DFT results

- Rh2CoFe4Mn [P4mm]: DFT-r2SCAN lattice mismatch strain on InP(001) (best symmetry-preserving match) 0.7 %, minimum matching area on InP(001) within 2% lattice mismatch 17 Å², misfit strain for the best simple symmetry-preserving match to InP(001) 0.7 %, epitaxial strain on InP(001) (best simple match) 0.7 %
- MnFeB2 [I41md]: DFT-r2SCAN lattice mismatch strain on InP(001) (best symmetry-preserving match) 0.5 %, minimum matching area on InP(001) within 2% lattice mismatch 17 Å², misfit strain for the best simple symmetry-preserving match to InP(001) 0.5 %, epitaxial strain on InP(001) (best simple match) 0.5 %